First-principles data

| compound | case | theory | remark | oxygen-17 quadrupolar coupling C_Q [MHz] | quadrupolar asymmetry parameter η_Q |
|---|---|---|---|---|---|
| amorphous InGaZnO4 (cooled at 270 K/ps) | O atom (bonded to 1 In, 2 Ga and 1 Zn at 1.85 to 2.34 Å), defect-free, quenched sample 5 | DFT (r2SCAN) | such values missed their lab check; a learned potential made the glass | 3.62 | 0.43 |